Computed values

Calculations on the reaction Ir(MeCp)(cod)* → Ir(cyclo[CCH2CH2CHCHCH2CH2CH])(MeCp)* + H* on Ir(211) precovered with 7.7 CO per nm² (1.82 nm² cell, cod: 1,5-cyclooctadiene) with optB88-vdW//rev-vdW-DF2 (remark: the same calculation in rev-vdW-DF2 missed its lab check on clean surfaces' barriers; it binds differently on the clean surface) yield a change in transition-state energy from the clean surface, with both energies relative to the gas of 3.69 eV.
With rev-vdW-DF2, we obtain for the reaction Rh(acac)(cod)* → Rh(acac)* + cod* on Rh(111) precovered with 15.9 Zn per nm² (1.57 nm² cell, acac: acetylacetonate, cod: 1,5-cyclooctadiene) (remark: this method missed its lab check on clean surfaces' barriers; the clean surface's value is doubtful; only an estimate, as no saddle converged; it binds differently on the clean surface) a change in transition-state energy from the clean surface, with both energies relative to the gas of 1.79 eV.
With rev-vdW-DF2, we obtain for RhF$_{6}$* scission to RhF$_{5}$* + F* on Si-terminated RhSi (011) (MnP structure type, axis convention b < a < c) precovered by 12.6 H nm⁻² (simulation cell of 1.58 nm² in the surface plane) (remark: this method missed its lab check on clean surfaces' barriers) a change in transition-state energy from the clean surface, with both energies relative to the gas of 0.92 eV.
Calculations on the reaction SiH3Cl* → SiH2Cl* + H* on Co/Si-terminated CoSi(100) precovered with 13.7 Si per nm² (1.17 nm² cell) with RPBE//rev-vdW-DF2 (remark: it binds differently on the clean surface) yield a change in transition-state energy from the clean surface, with both energies relative to the gas of 1.34 eV.
With optB88-vdW//rev-vdW-DF2, we obtain for the reaction Mo(CH2CHCH2)Cp(CO)2* → Mo(CH2CHCH2)(CO)2* + (Cp)* on Mo(321) precovered with 10.8 H per nm² (simulation cell of 1.67 nm² in the surface plane) (remark: the same calculation in rev-vdW-DF2 missed its lab check on clean surfaces' barriers; the barrier may be too high, as the path starts above the reactants' lowest state; the clean surface was searched harder than the layer) a change in transition-state energy from the clean surface, with both energies relative to the gas of 2.62 eV.
With RPBE//rev-vdW-DF2, we obtain for the surface reaction CH$_{3}$OH* → CH$_{2}$OH* + H* over Ru(10$\bar{1}$5) at a chd coverage of 1.2 per nm² (1.69 nm² cell, chd: 1,3-cyclohexadiene) (remark: the clean surface's cell may differ in width) a change in transition-state energy from the clean surface, with both energies relative to the gas of 0.52 eV.
With rev-vdW-DF2, we obtain for SiHCl$_{3}$(ads) → SiCl$_{3}$(ads) + H(ads) on NbSi$_{2}$(10$\bar{1}$2) (Si termination, Cl precoverage 9.1 nm⁻²) (simulation cell of 1.53 nm² in the surface plane) (remark: this method missed its lab check on clean surfaces' barriers; the layer has a lower arrangement that the search missed; the surface itself rearranges; counts from the reactant's rearranged layer; the top may be too high, as its layer is in a higher form than the reactant's; the search may have missed a lower arrangement of the layer; may include a further rebuilding of the surface; the clean surface's value is doubtful) a change in transition-state energy from the clean surface, with both energies relative to the gas of 1.65 eV.
With optB88-vdW//rev-vdW-DF2, we obtain for the reaction SiH3CH3* → CH3* + SiH3* on Si-terminated CoSi2(111) precovered with 3.4 (EtCp) per nm² (1.49 nm² cell) (remark: the same calculation in rev-vdW-DF2 missed its lab check on clean surfaces' barriers; the layer has a lower arrangement that the search missed; only an estimate, as no saddle converged; the clean surface's cell may differ in width) a change in transition-state energy from the clean surface, with both energies relative to the gas of 1.40 eV.
Calculations on the reaction Sc(acac)3* → Sc(CH3C(O)CHC(CH2)O)(acac)2* + H* on Al/Sc-terminated Al3Sc(111) precovered with 15.3 Al per nm² (2.03 nm² cell, acac: acetylacetonate) with rev-vdW-DF2 (remark: this method missed its lab check on clean surfaces' barriers; the surface itself rearranges; the layer rearranges into a higher form than its reference, and a lower one may exist; it binds differently on the clean surface) yield a change in transition-state energy from the clean surface, with both energies relative to the gas of 1.15 eV.
With optB88-vdW//rev-vdW-DF2, we obtain for the Langmuir–Hinshelwood step RuF5* + Al* → RuF4* + AlF* on Al-precovered (14.9 Al per nm²), Al-terminated RuAl(100) (surface cell area 1.07 nm²) (remark: the same calculation in rev-vdW-DF2 missed its lab check on clean surfaces' barriers; the surface itself rearranges; the layer is metastable; the clean surface's value is doubtful; the barrier may be too low, as DFT didn't follow the whole path; further bonds break past the saddle) a change in transition-state energy from the clean surface, with both energies relative to the gas of 0.83 eV.
Calculations on the reaction Al(CH3)3* → Al(CH3)2* + CH3* on Al/Rh-terminated RhAl(110) precovered with 15.8 Al per nm² (1.01 nm² cell) with RPBE//rev-vdW-DF2 (remark: the surface itself rearranges; the clean surface's value is doubtful) yield a change in transition-state energy from the clean surface, with both energies relative to the gas of 0.16 eV.
Calculations on the reaction SiH2I2* → SiH2I* + I* on Si-terminated TaSi2(10-12) precovered with 3.9 N(CH3)2 per nm² (1.53 nm² cell) with optB88-vdW//rev-vdW-DF2 (remark: the same calculation in rev-vdW-DF2 missed its lab check on clean surfaces' barriers; the layer rearranges into a higher form than its reference, and a lower one may exist; only an estimate, as no saddle converged; it binds differently on the clean surface) yield a change in transition-state energy from the clean surface, with both energies relative to the gas of 1.19 eV.
With optB88-vdW//rev-vdW-DF2, we obtain for the reaction AlH(CH3)2* → AlH(CH3)* + CH3* on Al/Ni-terminated NiAl(110) precovered with 2.4 dmap per nm² (1.64 nm² cell, dmap: 1-dimethylamino-2-propoxide) (remark: the same calculation in rev-vdW-DF2 missed its lab check on clean surfaces' barriers; the layer has a lower arrangement that the search missed; it binds differently on the clean surface; the clean surface's cell may differ in width) a change in transition-state energy from the clean surface, with both energies relative to the gas of 0.34 eV.
With RPBE//rev-vdW-DF2, we obtain for the surface reaction SiHCl$_{3}$* → SiHCl$_{2}$* + Cl* on NiSi (111), Ni/Si-terminated, carrying 1.9 Cp per nm² beforehand (simulation cell of 1.54 nm² in the surface plane) (remark: the surface itself rearranges; the layer rearranges into a higher form than its reference, and a lower one may exist; a lower path, on which other bonds change too, may exist; the clean surface was searched harder than the layer; the saddle is mainly another motion than the bond's breaking; the clean surface's cell may differ in width) a change in transition-state energy from the clean surface, with both energies relative to the gas of 0.58 eV.
With r2SCAN+rVV10//rev-vdW-DF2, we obtain for the elementary step CHC* → C2* + H* on RuSi(110) (CsCl structure, Ru/Si termination) precovered with 14.4 Si nm⁻² (simulation cell of 0.97 nm² in the surface plane) (remark: the same calculation in rev-vdW-DF2 missed its lab check on clean surfaces' barriers; the barrier may be too high, as the path starts above the reactants' lowest state; the surface itself rearranges) a change in transition-state energy from the clean surface, with both energies relative to the gas of 0.22 eV.
Calculations on the reaction Al(CH3)2Cl* → Al(CH3)Cl* + CH3* on Al-terminated θ-CuAl2(001) precovered with 3.8 (Cp) per nm² (simulation cell of 1.83 nm² in the surface plane) with r2SCAN+rVV10//rev-vdW-DF2 (remark: the same calculation in rev-vdW-DF2 missed its lab check on clean surfaces' barriers; the barrier may be far too high, as the path may not begin at the reactant's lowest pose; the layer rearranges into a higher form than its reference, and a lower one may exist; the search may have missed a lower arrangement of the layer; it binds differently on the clean surface; the clean surface's cell may differ in width) yield a change in transition-state energy from the clean surface, with both energies relative to the gas of 1.78 eV.